CoIrRuTi in F-43m by r²SCAN+rVV10 -> theoretical energy band gap 0.00 eV
Cd2Hg3S2Te3 in Imm2 by r²SCAN -> density of states within about 0.2 eV of the Fermi energy 0.352 states/eV per atom
In2Te3 in Cmc2_1, (001) plane strained biaxially by -0.5% by HSE06+D3 -> theoretical lowest direct bandgap 0.994 eV; vs expt.: unstrained In2Te3 (F-43m): smallest direct gap 1.14 eV (298 K)
epsilon-Co3N, (10-10) plane strained biaxially by +1.6% by HSEsol -> theoretical energy band gap 0.00 eV
B12Ta in Fm-3m by LDA -> density of states within about 0.4 eV of the Fermi energy 0.122 states/eV per atom
CaTi2O5 in P-1 by SCAN -> photon energy at which the absorption coefficient reaches 10 μm⁻¹ 3.598 eV, optical reflectivity at a wavelength of 589 nm 16.39 %, real part of the complex refractive index at 589 nm 2.360, k at 589 nm 0.000, real part of the complex refractive index at 193 nm 2.108, k at 193 nm 1.254
BiCa2InS5 in Cmc2_1 by GGA-PBEsol -> mean atomic volume 22.7 Å³/atom
GeSi8C in R3m, -4.5% uniaxial strain along [11-20], other dimensions held by r²SCAN -> average nearest-neighbor distance 2.180 Å, minimum first-shell distance around C 1.893 Å, longest C–neighbour distance in the first coordination sphere 1.893 Å
Mg7Se5Te2 in R3m by MACE-MPA-0 (machine-learned potential) -> Voigt–Reuss–Hill shear modulus 16.40 GPa, Young's modulus (Voigt–Reuss–Hill average) 43.98 GPa, C11 71.50 GPa, C12 33.52 GPa, C13 30.77 GPa, C33 80.89 GPa
C6H16I2N2Pd in C2/c, pressurized to 2 GPa by HSE -> CBM effective mass 1.04 mₑ
Cr3Se8Sn2 in C2/m by M06-SX -> max. atomic spin moment m_s 3.369 Bohr magnetons
AlGa3N3P in Pm by r²SCAN (remark: doubtful: the gap is so narrow that the bands may be inverted) -> CBM effective mass 0.21 mₑ